Computed values

optB88-vdW predicts that Ge2SbGaTe5 (P3m1) has a DOS near E_F (about ±0.4 eV) of 0.325 states/eV per atom.
LDA predicts that ThCo2Si2 (I4/mmm) has a DOS near E_F (about ±0.4 eV) of 0.828 states/eV per atom and a max. atomic spin moment m_s of 0.414 μ_B.
PBE gives copper substituting for nickel in RuCoNi2Si8 (Cmmm) (1/4 substitution) a DOS near E_F (about ±0.4 eV) of 0.248 states/eV per atom.
PBEsol gives FeCo3PtNi3 (P-4m2) a DOS near E_F (about ±0.4 eV) of 1.092 states/eV per atom, a spin polarisation of the electronic states near the Fermi level of -54.07 % and a max. atomic spin moment m_s of 2.646 μ_B.
PBE gives P substituting for C (4-fold site) in WSiC2 (P63mc) (1 in 16) (remark: doubtful: the average over energy may be far from the value at the Fermi level itself, and can even change the other way) a DOS near E_F (about ±0.4 eV) of 0.388 states/eV per atom.
PBEsol gives a neutral titanium monovacancy in TiNbC2 (R-3m) (supercell of 28 atoms) a DOS near E_F (about ±0.4 eV) of 0.275 states/eV per atom.
PBEsol gives a neutral N vacancy (next to 3 Hf and 3 Zr) in HfZr2N3 (P21/m) (24-atom cell) a DOS near E_F (about ±0.4 eV) of 0.347 states/eV per atom.
TPSS predicts that 1T-platinum diselenide (P-3m1) has a DOS near E_F (about ±0.4 eV) of 0.247 states/eV per atom.
r²SCAN+rVV10+SOC predicts that a neutral tantalum-on-tin antisite defect in Ba2TaSnO6 (P4/mmm) (supercell of 40 atoms) has a DOS near E_F (about ±0.4 eV) of 0.176 states/eV per atom.
rev-vdW-DF2 gives a neutral ruthenium monovacancy in ruthenium diboride (Pmmn) (supercell of 24 atoms) a DOS near E_F (about ±0.4 eV) of 0.264 states/eV per atom.
r2SCAN predicts that SrYCoO4 (I4mm) (remark: doubtful: the average over energy may be far from the value at the Fermi level itself, and can even change the other way) has a DOS near E_F (about ±0.4 eV) of 0.032 states/eV per atom.
PBEsol gives D03 Mg3Pr (remark: not the ground state; doubtful) a DOS near E_F (about ±0.4 eV) of 2.479 states/eV per atom and a spin polarisation of the electronic states near the Fermi level of 78.52 %.
PBEsol predicts that HfZr4Se10 (R-3m) has a DOS near E_F (about ±0.4 eV) of 0.345 states/eV per atom.
PBE predicts that a neutral Te-on-Pt antisite in PtTe (R-3m) (28-atom cell) has a DOS near E_F (about ±0.4 eV) of 0.490 states/eV per atom.
LDA gives Ti4VCrC4 (C2/m) a DOS near E_F (about ±0.4 eV) of 0.550 states/eV per atom.
r2SCAN predicts that LiAg (R-3m) has a DOS near E_F (about ±0.4 eV) of 0.271 states/eV per atom.
PBEsol predicts that germanium substituting for silicon (next to 1 Nb, 5 Pt and 2 Si) in NbPt2Si3 (Pmc2_1) (1/12 substitution) has a DOS near E_F (about ±0.4 eV) of 0.309 states/eV per atom.
SCAN gives WMo7N8 (Cm) a DOS near E_F (about ±0.4 eV) of 0.372 states/eV per atom.
PBEsol gives Y2Fe3CoB4 (C222) a DOS near E_F (about ±0.4 eV) of 0.685 states/eV per atom, a spin polarisation of the electronic states near the Fermi level of -14.80 %, a max. atomic spin moment m_s of 0.400 μ_B and an enthalpy of mixing ΔH_mix from the I4/mmm end members YCo2B2 and YFe2B2 of -1.915 meV per atom.
PBE gives beta-CoGa a DOS near E_F (about ±0.4 eV) of 0.596 states/eV per atom.
PBEsol gives CuAu-type NiPt (remark: doubtful: the average over energy may be far from the value at the Fermi level itself, and can even change the other way) a DOS near E_F (about ±0.4 eV) of 1.441 states/eV per atom.
r2SCAN gives a neutral S vacancy in Pt3Bi2S2 (I213) (28-atom cell) a DOS near E_F (about ±0.4 eV) of 0.286 states/eV per atom.
PBEsol gives tetragonal CuZr2 a DOS near E_F (about ±0.4 eV) of 0.702 states/eV per atom.
LAK gives TiTaSi2 (R-3m) a DOS near E_F (about ±0.4 eV) of 0.506 states/eV per atom.